Simulation summary

[r2SCAN+rVV10] K3Pb3Sn2SiH3 (P31m): net moment = 0.00 μB/atom
[r2SCAN+rVV10] SiBr2Cl4 (P1), spin-unpolarized: energy of formation = -1.04 eV/atom
[r2SCAN] Li3PtH3 (P4/mmm): energy of formation = -0.51 eV/atom
[r2SCAN+rVV10] Lu2C2Te (C2/m): net moment = 0.00 μB/atom
[r2SCAN] CsSnAs3O6 (R3): mean mass of the heavier carrier = 1.56 mₑ, ratio of the heavier carrier's mean mass to the lighter one's = 1.05
[r2SCAN+rVV10] RbKO (F-43m): volume = 23.1 Å³/atom
[Boltzmann equation in r2SCAN, with Se's mass set to 21] Li2SeO4 (R-3), temperature: 300, mass of: Se, mass: 21.0: share of the lattice thermal conductivity that is tunnelling between modes at 300 K by the Boltzmann equation in r2SCAN, with one element's mass changed = 14 %, share of the heat-carrying phonons' scattering that is by four-phonon collisions at 300 K by the Boltzmann equation in r2SCAN, with one element's mass changed = 21 %, free path beyond which half of the heat is carried at 300 K by the Boltzmann equation in r2SCAN, with one element's mass changed = 40.3 nm
[r2SCAN+D4] SbSeI (Pnma): net moment = 0.00 μB/atom
[PBEsol with the coupling to phonons] ThSnPo (I4/mmm): Sommerfeld coefficient γ = 1.76 mJ/(mol K²)
[PBEsol] AuCdSn (F-43m): phonon-limited resistivity at 300 K along the best direction, with spin-orbit coupling = 8.54 μΩ cm, ratio of the highest to the lowest resistivity by direction, with spin-orbit coupling = 1, phonon-limited resistivity at 77 K by Ziman's formula, with spin-orbit coupling = 1.77 μΩ cm, rise of the phonon-limited resistivity with temperature at 300 K, with spin-orbit coupling = 0.34 % per K, Drude lifetime of the electrons at 300 K, with spin-orbit coupling = 13.5 fs, plasma energy in PBEsol, with spin-orbit coupling = 6.52 eV
[r2SCAN] Hf3Ir5B2 (P4/mbm): calculated band gap = 0.00 eV
[r2SCAN] CuZr3Te6 (P31m): volume = 28.8 Å³/atom
[r2SCAN's bands fitted to HSE06's (with spin-orbit coupling)] KTaWN4 (I-4), temperature: 300, bands: hse06, carriers: holes, doping: 19: band gap of the bands used, in HSE06 with spin-orbit coupling = 2.65 eV
[r2SCAN] NaAlI4 (I-4): electronic permittivity = 3.10
[PBEsol] La4GeI5 (C2/m): net moment = 0.00 μB/atom
[r2SCAN] NiSi3P4 (P-43m), temperature: 300: lattice thermal conductivity in its best direction at 300 K by the Boltzmann equation in r2SCAN = 49.11 W/(m K), lattice thermal conductivity in its worst direction at 300 K by the Boltzmann equation in r2SCAN = 49.11 W/(m K), ratio of the best direction's lattice thermal conductivity to the worst's at 300 K by the Boltzmann equation in r2SCAN = 1.00, mean lattice thermal conductivity with one isotope of each element at 300 K by the Boltzmann equation in r2SCAN = 51.19 W/(m K), mean width of the phonons, as a share of their frequency, at 300 K by the Boltzmann equation in r2SCAN = 0.4 %, share of the lattice thermal conductivity that is tunnelling between modes at 300 K by the Boltzmann equation in r2SCAN = 1 %